Compound; System; Theory; Remark; ΔE_ads for the molecularly adsorbed state (negative = stable) [eV]
amorphous HfO2 with 6.7 OH per nm²; "(cyclopentadienyl)tris(dimethylamido)hafnium adsorbed on a full inhibitor layer of CF3COOH (bound by CF3COOH + OH* → C2O2F3* + H2O; 4.2 per nm²), less one molecule per cell,, 1.19 nm² cell"; r2SCAN+rVV10; "not checked against measurements; one patch of a glass that a learned potential made"; -0.96
Mo(110) (clean surface); "MoCl5 adsorbed on a full inhibitor layer of butyltrihydroxysilane (bound by Si(nBu)(OH)3 → SiC4H11O3* + ½ H2; 5.2 per nm²), 1.54 nm² cell"; r2SCAN+rVV10; "not checked against measurements; the adsorbed precursor is ionized, so this holds only at about one per cell; the reference layer relaxed to a lower form"; -1.73
Cu(100) (clean surface); "MoCl5 adsorbed on a full inhibitor layer of butanethiol (bound by BuSH → C4H9S* + ½ H2; 5.9 per nm²), less one molecule per cell,, 1.01 nm² cell"; rev-vdW-DF2//r2SCAN+rVV10; "not checked against measurements; it binds more strongly between the inhibitors; the adsorbed precursor is ionized, so this holds only at about one per cell; the reference layer relaxed to a lower form"; -1.52
TiN (100), bare; "GaCl3 adsorbed on a full inhibitor layer of aniline (bound by aniline → C6H6N* + ½ H2; 4.5 per nm²), less one molecule per cell,, 1.78 nm² cell"; r2SCAN+rVV10; not checked against measurements; -1.79